Simulation summary

We ran RPBE on rescaled r2SCAN geometries on F at a vacancy trap site in V [#229] (F next to 5 V) (remark: not checked against measurements; run without spin, though r2SCAN would give the crystal moments) and found that its ZPE-uncorrected E_bind(F_i–vacancy) with attraction taken as positive is 1.40 eV and its energy released when the vacancy captures an interstitial F atom (positive if exothermic, with r²SCAN zero-point correction) is 1.41 eV.
When F bound to the Nb vacancy in NbB2 [#191] (F next to 1 B, host B displaced off the lattice sites) is calculated with RPBE on rescaled r2SCAN geometries (remark: not checked against measurements; the real crystal is probably full of vacancies, unlike this ideal one), the ZPE-uncorrected E_bind(F_i–vacancy) with attraction taken as positive is 3.37 eV and the energy released when the vacancy captures an interstitial F atom (positive if exothermic, with r²SCAN zero-point correction) is 3.36 eV.
We ran PBEsol on rescaled r2SCAN geometries on F bound to the Si vacancy in MoSi2 [#139] (F next to 1 Mo and 4 Si) (remark: not checked against measurements) and found that its ZPE-uncorrected E_bind(F_i–vacancy) with attraction taken as positive is 4.25 eV and its energy released when the vacancy captures an interstitial F atom (positive if exothermic, with r²SCAN zero-point correction) is 4.28 eV.
When F bound to the C vacancy in Ti2CN [#141] (F next to 6 Ti, one N atom moved from its own site to a site of C) is calculated with r2SCAN+rVV10 on rescaled r2SCAN geometries (remark: not checked against measurements; the lowest interstitial has a host atom off its site, which may take a high barrier to reach; in the undisturbed crystal it would dissolve less, bind to vacancies much more strongly and perhaps move faster; the lone vacancy reconstructs, with one N atom moved from its own site to a site of C), the ZPE-uncorrected E_bind(F_i–vacancy) with attraction taken as positive is 5.19 eV and the energy released when the vacancy captures an interstitial F atom (positive if exothermic, with r²SCAN zero-point correction) is 5.20 eV.
We ran RPBE on rescaled r2SCAN geometries on F bound to the Ta vacancy in Ta2C [#164] (F next to 3 Ta) (remark: not checked against measurements) and found that its ZPE-uncorrected E_bind(F_i–vacancy) with attraction taken as positive is 2.91 eV and its energy released when the vacancy captures an interstitial F atom (positive if exothermic, with r²SCAN zero-point correction) is 2.94 eV.